Computed values

When Co3Ir2 (#13) is calculated with DFT (r2SCAN), the average Bader volume of Co is 10.3 Å3 and the average Bader volume of Ir is 15.8 Å3.
We ran DFT (r2SCAN) on VPd9Sn2 (#123) and found that its modulus of rigidity is 66.7 GPa, its Young's modulus is 177 GPa, its ν is 0.33, its density is 11.1 g/cm^3, its bulk modulus of elasticity is 171 GPa and its A^U is 0.30.
We ran DFT (r2SCAN) on NiGaCr4Se8 (#216) and found that its average volume per atom is 20.4 A^3/atom.
We ran DFT (r2SCAN) on LaPt2ZnGa2 (#164) and found that its average volume per atom is 19.0 A^3/atom.
When SrAgSbTe3 (#11) is calculated with r²SCAN+rVV10, the average net Bader charge per Ag atom is 0.04 e, the average net Bader charge per Sr atom is 1.48 e, the average net Bader charge per Sb atom is 0.73 e and the average net Bader charge per Te atom is -0.75 e.
We ran hybrid DFT (HSE06) on NiV5S8 (#216) and found that its theoretical E_gap is 0.93 eV.
When Rb2Cd3Br8 (C2/m) is calculated with r²SCAN+rVV10, the average volume per atom is 34.7 A^3/atom.
We ran DFT (r2SCAN) on Ba3LaNb3O12 (#160) and found that its Nb 4d electron count per atom (filled states) is 2.6, its band center ε_4d − E_VBM of occupied Nb states is -3.26 eV, its O 2p electron count per atom (filled states) is 5.0 and its band center ε_2p − E_VBM of occupied O states is -1.85 eV.
We ran DFT (r2SCAN) on Pb2O3 (R-3) and found that its hole eff. mass (ab plane) is 1.1 mₑ and its effective hole mass along the crystallographic c axis is 2.8 mₑ.
When TiTaW6 (#123) is calculated with DFT (r2SCAN), the D(E_F) with spin-orbit interaction is 0.52 per eV per atom and the cohesive energy with SOC is 7.28 eV per atom.
We ran DFT (r2SCAN) on AuSn3As2 (#71) and found that its bare Drude plasma energy is 6.63 eV, its lowest of the three principal unscreened plasma energies is 6.03 eV, its first (lowest) plasmon energy is 15.22 eV, its plasmonic quality factor −ε_1/ε_2 at 633 nm is 0.97, its solar-weighted absorptance of an optically thick sample is 21 % and its T_lum (film thickness 10 nm) is 13 %.
We ran r²SCAN+rVV10 shifted to the HSE06 gap on TlMnTiTe3 (P21/m) and found that its refractive index extrapolated to infinite wavelength is 3.53, its high-frequency dielectric constant ε_∞ is 12.4, its index of refraction at 589 nm is 3.63, its long-wavelength birefringence is 0.360, its birefringence at 589 nm is 0.312 and its direct absorption edge (α = 1 μm⁻¹) is 1.25 eV.
We ran r²SCAN+U on Li3TiV4O8 (#12) and found that its ΔH_f is -2.51 eV per atom.
We ran DFT (r2SCAN) on K3Tl3ZnF8 (#166) and found that its VB1–VB2 splitting is 0.00 eV.
When C11H15NO2 (#4) is calculated with r²SCAN+rVV10, the electron DOS effective mass is 4.0 mₑ, the effective DOS N_c (T = 300 K) is 2e+20 cm^-3, the energy difference between the first and second conduction bands is 0.15 eV, the hole mass is 14 mₑ, the valence band DOS mass is 10 mₑ and the 300 K effective density of valence-band states N_V is 7.9e+20 cm^-3.
When Au2In2Se3S (C2) is calculated with r²SCAN+rVV10, the electron DOS effective mass is 0.67 mₑ, the effective DOS N_c (T = 300 K) is 1.4e+19 cm^-3, the energy difference between the first and second conduction bands is 0.65 eV, the hole mass is 1.3 mₑ, the valence band DOS mass is 4.6 mₑ and the 300 K effective density of valence-band states N_V is 2.5e+20 cm^-3.